Simulation summary

Task: estimate the PBE0-D3(BJ)//ωB97X-D3(BJ) result for the gas-phase dissociation Hf(NH2)(NMe2)3 → Hf(NH2)(NMe2)2 + NMe2 (remark: not checked against measurements).
Answer: BDE(0 K) 3.89 eV

Task: estimate the harmonic transition-state theory on optB88-vdW//rev-vdW-DF2 result for the reaction Ru(dmpd)2* → Ru(CH3C(CH)CHC(CH2)CH3)(dmpd)* + H* on Ru(0001) precovered with 10.1 H per nm² (1.59 nm² cell, dmpd: 2,4-dimethylpentadienyl) (remark: the same calculation in rev-vdW-DF2 missed its lab check on clean surfaces' barriers; the barrier may be too high, as the path starts above the reactants' lowest state; the search may have missed a lower arrangement of the layer; only an estimate, as no saddle converged; may be too fast, as any rise to the separated fragments isn't counted).
Answer: log10(k_1/s⁻¹), forward step, T = 200 °C 7.3, log10(k_1/s⁻¹), forward step, T = 300 °C 8.2 and log10(k_1/s⁻¹), forward step, T = 400 °C 8.9

Q: What does HSE06 hybrid DFT give for Ti on Si's site in diamond cubic Si (Fd-3m) (charge -1, spin 1/2, about D2d symmetry, nucleus: Si with 4 Si at 2.35 to 2.36 Å, 5.95 Å from the atom with the most spin, mean of 4 alike) (remark: sensitive to the k-mesh; the isotropic part lacks core polarization)?
A: The smallest-magnitude principal value of the ²⁹Si hyperfine tensor is 1.54 MHz, the ²⁹Si principal hyperfine coupling constant (intermediate in magnitude) is 1.60 MHz and the ²⁹Si principal hyperfine coupling constant of largest magnitude is 2.06 MHz.

Task: estimate the r2SCAN+rVV10 result for Ti-site-substituted TiO2 of α-PbO2 type containing 2 Sn per 8-formula-unit cell (one quasi-random cell, stress-free, space group Pc) (remark: not checked against measurements; the α-PbO2-type cell's phonons weren't tested).
Answer: average Ti–ligand bond length 1.939 Å, effective number of nearest neighbors around Ti 5.4, average Sn–ligand bond length 2.046 Å and effective number of nearest neighbors around Sn 5.9

Task: estimate the r2SCAN + T-matrix and Boltzmann transport result for the point defect Si_As in B3 aluminium arsenide (charge -1, defect conc. 1E20 cm-3, w/o free-carrier scattering) (remark: this method missed its lab check on dopants that give free carriers; the defect's scattering is probably a little low).
Answer: lattice contribution to thermal conductivity at room temperature including boundary scattering with L_b = 20 nm 8.40 W m⁻¹ K⁻¹, lattice contribution to thermal conductivity at room temperature including boundary scattering with L_b = 100 nm 21.1 W m⁻¹ K⁻¹ and lattice contribution to thermal conductivity at room temperature including boundary scattering with L_b = 1000 nm 44.6 W m⁻¹ K⁻¹

Q: What does LAK on r2SCAN geometries give for an H atom (neighbours In at 1.77 Å (which has 4 O), In at 2.08 Å (5 O); nearest O at 2.47 and 2.48 Å; H at 2.09 Å) at an O vacancy holding two H (charge 0; as two H on metals; the missing O was bonded to 3 In and 1 Zn; nearest metals In at 2.1 Å, Zn at 2.1 Å, In at 2.2 Å, In at 2.6 Å and Zn at 2.9 Å) in amorphous In-Zn oxide (In:Zn = 1:3) (remark: such values missed their lab check, which had only other elements; a learned potential made the glass)?
A: The nuclear quadrupole coupling constant C_Q of ²H is 0.053 MHz and the quadrupolar asymmetry is 0.68.

Q: What does r2SCAN + spin-orbit coupling give for orthorhombic V2B3 (Cmcm, orthorhombic) (remark: not checked against measurements)?
A: The ballistic-limit conductance per cross-sectional area, current crossing the (001) plane is 0.858 ×10¹⁵ S/m², the ballistic-limit conductance per cross-sectional area, current crossing the (100) plane is 0.750 ×10¹⁵ S/m², the ballistic-limit conductance per cross-sectional area, current crossing the (010) plane is 0.613 ×10¹⁵ S/m², the ballistic-limit conductance per cross-sectional area, current crossing the (110) plane is 0.747 ×10¹⁵ S/m², the ballistic-limit conductance per cross-sectional area, current crossing the (101) plane is 0.768 ×10¹⁵ S/m² and the ballistic-limit conductance per cross-sectional area, current crossing the (011) plane is 0.854 ×10¹⁵ S/m².

Task: estimate the CCSD(T)//PBE0-D3(BJ) result for the gas-phase reaction Y(NEt2)3 → YH(NEt2)2 + EtN=CHMe (remark: not checked against measurements).
Answer: enthalpy change of the reaction at 298 K 185.3 kJ mol⁻¹

Task: estimate the transition-state theory on HSE06-D3(BJ)//r2SCAN+rVV10 result for the reaction Cl* + SiMe3(NMe2) → NMe2* + SiMe3Cl (SiMe3(NMe2) = (dimethylamino)trimethylsilane) on α-cristobalite SiO2(101) surface with 4.9 Cl atoms per nm² (1.63 nm² surface unit cell, gas-phase pressure of 10 Pa) (remark: r2SCAN+rVV10 missed its lab check on sticking probabilities).
Answer: base-10 logarithm of the per-site net rate in s⁻¹ at 150 °C, assuming no competing reactions -19.5, base-10 logarithm of the per-site net rate in s⁻¹ at 250 °C, assuming no competing reactions -16.4, base-10 logarithm of the per-site net rate in s⁻¹ at 350 °C, assuming no competing reactions -14.3 and base-10 logarithm of the per-site net rate in s⁻¹ at 450 °C, assuming no competing reactions -12.7

Q: What does ωB97X-D3(BJ) give for the gas-phase reaction Hf(CH3O)3Cp + Si(NH2)4 → Hf(NHSi(NH2)3)(CH3O)2Cp + CH3OH (second reactant: a molecular model of an amino group; surface modeled: silicon nitride)?
A: The r_H–O (new bond in product 2) is 0.96 Å and the MBO(H–O) for the new bond in the second product is 0.98.

Task: estimate the r2SCAN + spin-orbit coupling result for orthorhombic MoPt2Si3 (Pmc21, orthorhombic) (r2SCAN-relaxed structure, a < c < b).
Answer: v_F (Fermi-surface average) 6.33 ×10⁵ m/s

Q: What does HSE06 on r2SCAN geometries give for an O atom (bonded to 3 In and 1 Ga at 1.90 to 2.39 Å) in non-crystalline In-Ga oxide of metal composition In:Ga = 1:1 (quenched, defect-free, sample ID 4) (remark: such values missed their lab check; a learned potential made the glass)?
A: The ¹⁷O C_Q is 3.80 MHz.